Calculated properties

r2SCAN + SOC gives electrons in NaCu3Te2 in R-3m (remark: The undoped crystal's own electrons and holes change the coefficient by 10 μV/K or more up to 10¹⁸ per cm³ at 600 K and up to 10¹⁹ at 900 K, and the second set's often at heavier doping and lower temperature too. Those values hang on the gap, and on giving electrons and holes the same relaxation time. r2SCAN usually makes a gap too narrow. HSE06 gives these bands a gap of 0.79 eV) a Seebeck coefficient at 900 K (doping 1e+18 per cm³) of -242 μV/K, a Seebeck coefficient at 900 K (doping 1e+19 per cm³) of -266 μV/K and a Seebeck coefficient at 900 K (doping 1e+20 per cm³) of -194 μV/K. HSE06 + SOC predicts that holes in sodium indate in #166 has a Seebeck coefficient at 900 K (doping 1e+18 per cm³) of 922 μV/K, a Seebeck coefficient at 900 K (doping 1e+19 per cm³) of 723 μV/K, a Seebeck coefficient at 900 K (doping 1e+20 per cm³) of 525 μV/K and a Seebeck coefficient at 900 K (doping 1e+21 per cm³) of 326 μV/K. r2SCAN + SOC gives n-type conduction in V2MoO8 (vanadium molybdenum oxide) in #12 (remark: The undoped crystal's own electrons and holes change the coefficient by 10 μV/K or more up to 10¹⁹ per cm³ at 300 K, up to 10¹⁹ at 600 K and up to 10²⁰ at 900 K, and the second set's often at heavier doping and lower temperature too. Those values hang on the gap, and on giving electrons and holes the same relaxation time. r2SCAN usually makes a gap too narrow. HSE06 gives these bands a gap of 0.82 eV) a Seebeck coefficient at 900 K (doping 1e+18 per cm³) of -80 μV/K, a Seebeck coefficient at 900 K (doping 1e+19 per cm³) of -81 μV/K and a Seebeck coefficient at 900 K (doping 1e+20 per cm³) of -83 μV/K. r2SCAN + SOC gives n-type conduction in elpasolite Rb2NaAlF6 in #225 a Seebeck coefficient at 900 K (doping 1e+18 per cm³) of -546 μV/K, a Seebeck coefficient at 900 K (doping 1e+19 per cm³) of -349 μV/K and a Seebeck coefficient at 900 K (doping 1e+20 per cm³) of -165 μV/K. r2SCAN + SOC gives holes in Sm3GaC in Pm-3m (remark: The undoped crystal's own electrons and holes change the coefficient by 10 μV/K or more up to 10²⁰ per cm³ at 300 K, up to 10²¹ at 600 K and up to 10²¹ at 900 K, and the second set's often at heavier doping and lower temperature too. Those values hang on the overlap, and on giving electrons and holes the same relaxation time. r2SCAN can close a real gap) a Seebeck coefficient at 900 K (doping 1e+18 per cm³) of 26 μV/K, a Seebeck coefficient at 900 K (doping 1e+19 per cm³) of 27 μV/K, a Seebeck coefficient at 900 K (doping 1e+20 per cm³) of 33 μV/K and a Seebeck coefficient at 900 K (doping 1e+21 per cm³) of 77 μV/K. r2SCAN + SOC predicts that electrons in Ag2HgSnTe2S2 in Fmm2 (remark: The undoped crystal's own electrons and holes change the coefficient by 10 μV/K or more up to 10¹⁸ per cm³ at 300 K, up to 10¹⁹ at 600 K and up to 10²⁰ at 900 K, and the second set's often at heavier doping and lower temperature too. Those values hang on the overlap, and on giving electrons and holes the same relaxation time. r2SCAN can close a real gap. HSE06 gives these bands a gap of 0.29 eV) has a Seebeck coefficient at 900 K (doping 1e+18 per cm³) of -24 μV/K, a Seebeck coefficient at 900 K (doping 1e+19 per cm³) of -40 μV/K and a Seebeck coefficient at 900 K (doping 1e+20 per cm³) of -108 μV/K. r2SCAN + SOC predicts that holes in 8H-silicon carbide has a Seebeck coefficient at 900 K (doping 1e+19 per cm³) of 550 μV/K and a Seebeck coefficient at 900 K (doping 1e+21 per cm³) of 169 μV/K. r2SCAN + SOC predicts that n-type conduction in CaPdTeO6 in #163 (remark: The electrons are so heavy that they may hop rather than move in bands, which the calculation assumes) has a Seebeck coefficient at 900 K (doping 1e+18 per cm³) of -846 μV/K, a Seebeck coefficient at 900 K (doping 1e+19 per cm³) of -648 μV/K, a Seebeck coefficient at 900 K (doping 1e+20 per cm³) of -449 μV/K and a Seebeck coefficient at 900 K (doping 1e+21 per cm³) of -248 μV/K. r2SCAN + SOC predicts that holes in Mg3HgSe4 (magnesium mercury selenide) in #31 has a Seebeck coefficient at 900 K (doping 1e+18 per cm³) of 726 μV/K, a Seebeck coefficient at 900 K (doping 1e+19 per cm³) of 528 μV/K, a Seebeck coefficient at 900 K (doping 1e+20 per cm³) of 332 μV/K and a Seebeck coefficient at 900 K (doping 1e+21 per cm³) of 150 μV/K. HSE06 + SOC gives electrons in HfNCl in R-3m a Seebeck coefficient at 900 K (doping 1e+18 per cm³) of -688 μV/K, a Seebeck coefficient at 900 K (doping 1e+19 per cm³) of -489 μV/K, a Seebeck coefficient at 900 K (doping 1e+20 per cm³) of -291 μV/K and a Seebeck coefficient at 900 K (doping 1e+21 per cm³) of -99 μV/K. r2SCAN + SOC predicts that holes in antipolar orthorhombic zirconium oxide has a Seebeck coefficient at 900 K (doping 1e+18 per cm³) of 856 μV/K, a Seebeck coefficient at 900 K (doping 1e+19 per cm³) of 657 μV/K, a Seebeck coefficient at 900 K (doping 1e+20 per cm³) of 459 μV/K and a Seebeck coefficient at 900 K (doping 1e+21 per cm³) of 265 μV/K. HSE06 + SOC gives holes in scandium thiophosphate in #2 a Seebeck coefficient at 900 K (doping 1e+18 per cm³) of 752 μV/K, a Seebeck coefficient at 900 K (doping 1e+19 per cm³) of 554 μV/K, a Seebeck coefficient at 900 K (doping 1e+20 per cm³) of 356 μV/K and a Seebeck coefficient at 900 K (doping 1e+21 per cm³) of 170 μV/K. r2SCAN + SOC gives n-type conduction in RbMo3Se3 (rubidium molybdenum selenide) in #176 (remark: The undoped crystal's own electrons and holes change the coefficient by 10 μV/K or more up to 10²⁰ per cm³ at 300 K, up to 10²⁰ at 600 K and up to 10²¹ at 900 K, and the second set's often at heavier doping and lower temperature too. Those values hang on the gap, and on giving electrons and holes the same relaxation time. r2SCAN can close a real gap. HSE06 gives these bands no gap) a Seebeck coefficient at 900 K (doping 1e+18 per cm³) of -7 μV/K, a Seebeck coefficient at 900 K (doping 1e+19 per cm³) of -7 μV/K, a Seebeck coefficient at 900 K (doping 1e+20 per cm³) of -6 μV/K and a Seebeck coefficient at 900 K (doping 1e+21 per cm³) of -15 μV/K. HSE06 + SOC predicts that holes in Bi2ZnZrO6 (bismuth zinc zirconium oxide) in #146 has a Seebeck coefficient at 900 K (doping 1e+18 per cm³) of 854 μV/K, a Seebeck coefficient at 900 K (doping 1e+19 per cm³) of 656 μV/K, a Seebeck coefficient at 900 K (doping 1e+20 per cm³) of 458 μV/K and a Seebeck coefficient at 900 K (doping 1e+21 per cm³) of 258 μV/K. r2SCAN + SOC gives holes in TiRuGe in Ima2 (remark: The undoped crystal's own electrons and holes change the coefficient by 10 μV/K or more up to 10²¹ per cm³ at 300 K, up to 10²¹ at 600 K and up to 10²¹ at 900 K, and the second set's often at heavier doping and lower temperature too. Those values, of which some even have their sign reversed, hang on the overlap, and on giving electrons and holes the same relaxation time. HSE06 gives these bands no gap) a Seebeck coefficient at 900 K (doping 1e+18 per cm³) of -9 μV/K, a Seebeck coefficient at 900 K (doping 1e+19 per cm³) of -9 μV/K, a Seebeck coefficient at 900 K (doping 1e+20 per cm³) of -8 μV/K and a Seebeck coefficient at 900 K (doping 1e+21 per cm³) of -8 μV/K. HSE06 + SOC gives holes in C12H8FeN10 in C2/m a Seebeck coefficient at 900 K (doping 1e+18 per cm³) of 779 μV/K, a Seebeck coefficient at 900 K (doping 1e+19 per cm³) of 581 μV/K, a Seebeck coefficient at 900 K (doping 1e+20 per cm³) of 381 μV/K and a Seebeck coefficient at 900 K (doping 1e+21 per cm³) of 175 μV/K.